Simulation summary

At the LDA level, trigonal W₂HfS₆ [#156] shows a V/N of 18 Å³ per atom. At the PW91 level, orthorhombic ordered Sn₀.₅Ge₀.₅N [#46] ((001) plane strained biaxially by +1.5%, remaining dimensions unchanged) shows an orientationally averaged effective hole mass (harmonic average) of 0.655 m0, an energy difference ΔE with respect to the unstrained lattice of 4.564 meV per atom and a mean in-plane stress σ∥ (positive = tensile) of 3.118 GPa. At the HSE06@PBE level, RbNaHI [P4mm] (+2% uniaxial strain along [001]) shows a calculated Eg of 4.3 eV. At the PBE level, tetragonal KO₄Cl [#88] (remark: doubtful) shows an orientationally averaged effective hole mass (harmonic average) of 5.091 m0. According to PBE, MgCd2ZnS4 [P3m1] (-1.2% uniaxial strain along [11-20]) has a V/N of 24 Å³ per atom. According to PBE, monoclinic TaNbO₅ [#10] has an E_f of -2.7 eV per atom. According to PBE, orthorhombic HfSn₃O₈ [#71] (same cell size and shape as HfTi₃O₈) has a mean nearest-neighbour (NN) spacing of 2.004 Å and a mean bond length between the Sn site and its 6 nearest neighbours of 2.008 Å. According to PBEsol, rhombohedral CrCdTe₂ [#160] (same cell size and shape as CrMnTe₂) has a net magnetization of 1.0 μB/atom. According to SevenNet-l3i5 (machine-learned potential), CsCl-type CoFe ((001) biaxial strain, ε = -2%) has a minimum optical phonon frequency ω_min at the Γ point (imaginary modes negative) of 175.2 cm-1. According to GFN1-xTB (tight binding), trigonal ordered Sn₀.₂₅Ge₀.₅₆₂₅Si₀.₁₈₇₅ [#156] (uniaxially strained by -1.5% along [0001]) has a V/N of 26 Å³ per atom. At the LDA level, cubic RbF [#225] (same cell size and shape as CsF) shows a compression modulus of 13 GPa. Experiment gives unstrained RbF (NaCl structure, Fm-3m) a bulk modulus of 26.2 GPa (298 K, adiabatic). According to PET-MAD-S 1.6 (machine-learned potential), WSe3 [P-421m] (remark: doubtful) has a V/N of 39 Å³ per atom. According to EAM (force field), Cu2AuAl [Fm-3m] (remark: doubtful: the cell is unstable against strain in DFT) has an elastic stiffness constant C11 of 79.33 GPa, an elastic stiffness constant C12 of 98.96 GPa and an elastic stiffness constant C44 of 55.28 GPa. At the PBEsol level, monoclinic Li₅SbO₅ [#12] (uniaxially strained by +3% along [001]) shows a me* of 0.53 m0. At the rVV10 level, CrBr2 [C2/m] (at 1.5 GPa) (remark: not the ground state) shows a net magnetization of 1.3 μB/atom. At the MACE-MPA-0 (machine-learned potential) level, monoclinic CrMnV₂O₈ [#12] ((001) biaxial strain, ε = -0.5%) shows an energy difference ΔE with respect to the unstrained lattice of 0.374 meV per atom and a mean in-plane stress σ∥ (positive = tensile) of -0.934 GPa.